First-principles data

crystal; symmetry; method; result
Ag2CrTe4; Imma; r²SCAN+rVV10; "zz component of the Cr electric-field-gradient tensor in its principal axis system -0.76 ×10²¹ V/m²; chromium electric field gradient (EFG) asymmetry parameter 0.17; magnitude of CQ(Cr) 2.74 MHz; highest ν_NQR(Cr) 1.38 MHz"
ScNi2Zn2; C2/m; r2SCAN; "zz component of the Sc electric-field-gradient tensor in its principal axis system 3.77 ×10²¹ V/m²; scandium electric field gradient (EFG) asymmetry parameter 0.27; magnitude of CQ(Sc) 20.1 MHz; highest ν_NQR(Sc) 4.27 MHz; zz component of the Ni electric-field-gradient tensor in its principal axis system 1.61 ×10²¹ V/m²; nickel electric field gradient (EFG) asymmetry parameter 0.35"
BaCuAs; I4_1md; r²SCAN+rVV10; "zz component of the Ba electric-field-gradient tensor in its principal axis system -7.89 ×10²¹ V/m²; barium electric field gradient (EFG) asymmetry parameter 0.37; magnitude of CQ(Ba) 45.0 MHz; highest ν_NQR(Ba) 23.0 MHz; zz component of the Cu electric-field-gradient tensor in its principal axis system 11.4 ×10²¹ V/m²; copper electric field gradient (EFG) asymmetry parameter 0.06"
W2Mn3Si; R-3m; r2SCAN; "zz component of the Si electric-field-gradient tensor in its principal axis system -4.35 ×10²¹ V/m²; silicon electric field gradient (EFG) asymmetry parameter 0.00"
K3WOS3Cl; Pca2_1; r²SCAN+rVV10; "zz component of the Cl electric-field-gradient tensor in its principal axis system 0.94 ×10²¹ V/m²; chlorine electric field gradient (EFG) asymmetry parameter 0.47; magnitude of CQ(Cl) 1.85 MHz; highest ν_NQR(Cl) 0.958 MHz"
Y3Mg2Pd2CuAl; Amm2; r2SCAN; "zz component of the Mg electric-field-gradient tensor in its principal axis system -0.46 ×10²¹ V/m²; magnesium electric field gradient (EFG) asymmetry parameter 0.33; magnitude of CQ(Mg) 2.21 MHz; highest ν_NQR(Mg) 0.649 MHz; zz component of the Pd electric-field-gradient tensor in its principal axis system 11.2 ×10²¹ V/m²; palladium electric field gradient (EFG) asymmetry parameter 0.92"
LaFe2Ga2B; P4/mmm; r2SCAN; "zz component of the Ga electric-field-gradient tensor in its principal axis system 1.62 ×10²¹ V/m²; gallium electric field gradient (EFG) asymmetry parameter 0.18; magnitude of CQ(Ga) 6.69 MHz; highest ν_NQR(Ga) 3.36 MHz; zz component of the B electric-field-gradient tensor in its principal axis system 1.38 ×10²¹ V/m²; boron electric field gradient (EFG) asymmetry parameter 0.05"
BaSnTe2F; P4/nmm; r²SCAN+rVV10; "zz component of the Ba electric-field-gradient tensor in its principal axis system 5.19 ×10²¹ V/m²; barium electric field gradient (EFG) asymmetry parameter 0.00; magnitude of CQ(Ba) 29.6 MHz; highest ν_NQR(Ba) 14.8 MHz; zz component of the Sn electric-field-gradient tensor in its principal axis system -15.8 ×10²¹ V/m²; tin electric field gradient (EFG) asymmetry parameter 0.00"
FeNi2; Pnma; r2SCAN; "zz component of the Fe electric-field-gradient tensor in its principal axis system -0.96 ×10²¹ V/m²; iron electric field gradient (EFG) asymmetry parameter 0.78"
BaPt2Sb2; C2/m; r²SCAN+rVV10; "zz component of the Ba electric-field-gradient tensor in its principal axis system -8.39 ×10²¹ V/m²; barium electric field gradient (EFG) asymmetry parameter 0.51; magnitude of CQ(Ba) 47.9 MHz; highest ν_NQR(Ba) 25.0 MHz; zz component of the Sb electric-field-gradient tensor in its principal axis system 22.5 ×10²¹ V/m²; antimony electric field gradient (EFG) asymmetry parameter 0.39"
ordered Hf0.5Zr1.5Cu; P4mm; r2SCAN; "zz component of the Hf electric-field-gradient tensor in its principal axis system 2.21 ×10²¹ V/m²; hafnium electric field gradient (EFG) asymmetry parameter 0.00; magnitude of CQ(Hf) 180 MHz; highest ν_NQR(Hf) 38.5 MHz"
CuMg(SeO3)2; C2/m; r²SCAN+U; "zz component of the Cu electric-field-gradient tensor in its principal axis system -8.14 ×10²¹ V/m²; copper electric field gradient (EFG) asymmetry parameter 0.03; magnitude of CQ(Cu) 43.3 MHz; highest ν_NQR(Cu) 21.6 MHz; zz component of the Mg electric-field-gradient tensor in its principal axis system -1.48 ×10²¹ V/m²; magnesium electric field gradient (EFG) asymmetry parameter 0.67"
K2Ce2PuS6; C2/m; r²SCAN+rVV10; "zz component of the K electric-field-gradient tensor in its principal axis system -1.34 ×10²¹ V/m²; potassium electric field gradient (EFG) asymmetry parameter 0.04; magnitude of CQ(K) 1.95 MHz; highest ν_NQR(K) 0.974 MHz"
In2Ga17; R-3m; r2SCAN; "zz component of the In electric-field-gradient tensor in its principal axis system -0.33 ×10²¹ V/m²; indium electric field gradient (EFG) asymmetry parameter 0.00; magnitude of CQ(In) 6.10 MHz; highest ν_NQR(In) 1.02 MHz"
CoHf3Se6; R-3; r2SCAN; "zz component of the Co electric-field-gradient tensor in its principal axis system 1.19 ×10²¹ V/m²; cobalt electric field gradient (EFG) asymmetry parameter 0.06; magnitude of CQ(Co) 12.0 MHz; highest ν_NQR(Co) 2.58 MHz; zz component of the Se electric-field-gradient tensor in its principal axis system 5.95 ×10²¹ V/m²; selenium electric field gradient (EFG) asymmetry parameter 0.31"
Nb2Si; I4/mcm; r2SCAN; "zz component of the Nb electric-field-gradient tensor in its principal axis system -2.31 ×10²¹ V/m²; niobium electric field gradient (EFG) asymmetry parameter 0.63; magnitude of CQ(Nb) 17.9 MHz; highest ν_NQR(Nb) 2.88 MHz; zz component of the Si electric-field-gradient tensor in its principal axis system 4.31 ×10²¹ V/m²; silicon electric field gradient (EFG) asymmetry parameter 0.00"